First-principles data

When tetragonal CuCoNb2 (P4/mmm, tetragonal) is calculated with DFT (PBEsol), the total magnetic moment per atom is 0.42 Bohr magnetons per atom. We ran DFT (PBEsol) on orthorhombic In3B5N8 (Pmm2, orthorhombic) (remark: doubtful: it includes the strain energy of another functional's geometry) and found that its E_f is -0.18 eV atom⁻¹. When a two-dimensional crystal of Sb6SSe4Te4 is calculated with r2SCAN meta-GGA (remark: doubtful), the E_vac − E_CBM is 4.58 eV. We ran PBE+U on rhombohedral Ni3FeLi4O8 (R-3m, rhombohedral) and found that its maximum local spin moment is 4.050 μB.